- a single Ni adatom on Co(0001): RPBE minimum adatom–Co distance in the ground-state adsorption geometry 2.32 Å, adatom height at the lowest-energy site, relative to the outermost atom of the clean surface 1.79 Å, net atomic charge from Bader analysis at the most stable site -0.04 e, adatom spin moment magnitude (Hirshfeld) at the preferred adsorption site 0.95 Bohr magnetons, hcp versus fcc hollow energy difference, hcp minus fcc -0.113 eV